PBEsol run on oxygen at the Σ9 (221)[11̄0] symmetric tilt grain boundary in fcc iridium, Γ = 1/0.89 atoms/nm² (remark: only its sign in r2SCAN was checked against measurements) finished: Rice-Wang change in the work of separation per solute atom (negative if embrittling) (solute at its most stable site on either fracture surface) = -3.68 eV
PBEsol run on fcc Cu symmetric tilt Σ5 (310)/[001] GB with W solute, Γ = 1/0.81 atoms/nm² (remark: only its sign in r2SCAN was checked against measurements) finished: Rice-Wang change in the work of separation per solute atom (negative if embrittling) (solute left where the cleavage finds it) = 1.77 eV
RPBE run on Mn_Al at the (112)[11̄0] symmetric tilt grain boundary in θ-CuAl₂, Γ = 1/0.83 atoms/nm² (remark: not checked against measurements; the fracture surfaces are metastable) finished: Rice-Wang change in the work of separation per solute atom (negative if embrittling) (solute at its most stable site on either fracture surface) = 0.31 eV
r2SCAN run on interstitial F at the coincidence interface of NiAl(110) with Ta-terminated WC-type TaN(0001), one solute atom per 1.51 nm², matched at 13:20 surface cells, rotated by 16.1°, TaN strained by 1.5% and -0.6% (remark: this method missed its lab check; an idealized interface, with no sites tried inside the TaN; the host has moments that may be an artifact; the conductor would break within itself first) finished: Rice-Wang change in the work of separation per solute atom (negative if embrittling) (solute on the TaN fracture surface) = -3.83 eV, change in the work of separation per area (solute on the TaN fracture surface) = -0.41 J/m²
RPBE run on interstitial C at the (112)[1-10] symmetric tilt grain boundary in C11b WSi2, one solute atom per 0.82 nm² (remark: not checked against measurements) finished: Rice-Wang change in the work of separation per solute atom (negative if embrittling) (solute left where the cleavage finds it) = -0.84 eV
RPBE run on Co-doped Σ3 (111)[11̄0] symmetric tilt grain boundary in bcc Nb, Γ = 1/0.76 atoms/nm² (remark: only its sign in r2SCAN was checked against measurements; a lower structure of the clean boundary exists) finished: Rice-Wang change in the work of separation per solute atom (negative if embrittling) (solute at its most stable site on either fracture surface) = 0.51 eV
RPBE run on manganese impurity at the CSL Σ7 (213̄0)[0001] symmetric tilt boundary in close-packed hexagonal ruthenium, Γ = 1/0.61 atoms/nm² (remark: only its sign in r2SCAN was checked against measurements; the host has moments that may be an artifact) finished: Rice-Wang change in the work of separation per solute atom (negative if embrittling) (solute left where the cleavage finds it) = -0.23 eV
RPBE run on Ag at the Σ19 (116)[1-10] symmetric tilt grain boundary in bcc Mo, one solute atom per 0.61 nm² (remark: only its sign in r2SCAN was checked against measurements) finished: Rice-Wang change in the work of separation per solute atom (negative if embrittling) (solute at its most stable site on either fracture surface) = -1.39 eV
RPBE run on silicon at the Σ9 (114)[11̄0] symmetric tilt grain boundary in fcc rhodium, Γ = 1/1.23 atoms/nm² (remark: only its sign in r2SCAN was checked against measurements; the fracture surfaces are metastable) finished: Rice-Wang change in the work of separation per solute atom (negative if embrittling) (solute left where the cleavage finds it) = -0.37 eV
RPBE run on Ru substituting for Ni at the Σ5 (310)[001] symmetric tilt grain boundary in NiAl with the CsCl structure, Γ = 1/0.78 atoms/nm² (remark: not checked against measurements) finished: Rice-Wang change in the work of separation per solute atom (negative if embrittling) (solute at its most stable site on either fracture surface) = 0.11 eV
RPBE run on P on the Sc site at the coincidence interface between Al₃Sc(111) and Ti-terminated TiN(111), one solute per 0.87 nm² of interface, lattice-matched at 1:4 surface cells with a 0° twist, mismatch strain of -3.4% and -3.4% taken up by TiN (remark: the same calculation in r2SCAN missed its lab check; an idealized interface, with no sites tried inside the TiN; the conductor would break within itself first) finished: Rice-Wang change in the work of separation per solute atom (negative if embrittling) (solute on the Al3Sc fracture surface) = 0.88 eV
PBEsol run on As substituting for Si at the coincidence interface of C54 TiSi2(001) with Si-terminated 3C-SiC(111), one solute in every 0.59 nm², 3:7 surface cells coincident, 10.7° twist, SiC lattice strained by 1.6% and 1%, axes ordered from a (shortest) to c (longest) (remark: the same calculation in r2SCAN missed its lab check; an idealized interface, with no sites tried inside the SiC; includes a transfer of charge that parted faces wouldn't have) finished: Rice-Wang change in the work of separation per solute atom (negative if embrittling) (solute on the SiC fracture surface) = -0.51 eV